First-principles data

crystal, case, functional, remark, ⁶⁹Ga isotropic hyperfine coupling [MHz], "b(⁶⁹Ga) (axial hf term, A∥ = a + 2b) [MHz]"
GaN, "indium-magnesium pair (In(Ga)–Mg(Ga)), charge 0, spin 1/2, about C1 symmetry, nucleus: Ga with 4 N at 1.91 to 1.96 Å, 1.91 Å from the atom with the most spin, the 2nd highest in isotropic coupling's size of 3 such", r2SCAN on HSE06 geometries, may not be the lowest state of this charge; the cell is far too small for this state; sensitive to the k-mesh; the isotropic part lacks core polarization; in a test radical the isotropic part was over 25% off the all-electron value, -29.5, 1.00